Calculated properties

[PBEsol] gallium monoarsenide, interstitial C, neutral, 2 unpaired electrons (remark: its small supercell probably lowers the symmetry; from a small supercell, whose images affect the defect strongly): closest C···As contact distance among As atoms adjacent to C or to its site before relaxation = 1.84 Å, radial force constant for the shortest C–As contact (counting As atoms neighbouring C or its unrelaxed site) = 18.6 eV/Å², closest C···Ga contact distance among Ga atoms adjacent to C or to its site before relaxation = 1.97 Å, radial force constant for the shortest C–Ga contact (counting Ga atoms neighbouring C or its unrelaxed site) = 11.2 eV/Å², 2nd shortest C–Ga distance, counting neighbors of C and of its unrelaxed position = 1.98 Å, k_stretch(C–Ga) for the 2nd nearest Ga neighbouring C or its starting site = 10.3 eV/Å²